Task: estimate the DFT (r2SCAN) result for orthorhombic InMgTiZn (Pmmm).
Answer: interband ε2 (3 eV) 13 and interband ε2 (5 eV) 11

Q: What does r2SCAN+rVV10 give for Ni5SnS2 (I4/mmm)?
A: The interband ε2 (0.5 eV) is 55, the interband ε2 (0.75 eV) is 28, the interband ε2 (1 eV) is 28, the interband ε2 (1.25 eV) is 40, the interband ε2 (1.5 eV) is 25 and the interband ε2 (2 eV) is 19.